Simulation summary

When a kink in the A-type step on the (111) surface of Al (Fm-3m) (non-reconstructed (659) vicinal model, 9.9 Å between kinks, 9.4 Å terraces) is calculated with r2SCAN+rVV10 on rescaled PBEsol geometries (remark: this method missed its lab check; not converged with the slab's thickness or the k-mesh), the kink formation energy is 76 meV, the mean distance between thermal kinks (estimated at 25 °C for independent kinks) is 3.0 nm, the mean distance between thermal kinks (estimated at 200 °C for independent kinks) is 1.2 nm and the mean distance between thermal kinks (estimated at 400 °C for independent kinks) is 0.81 nm.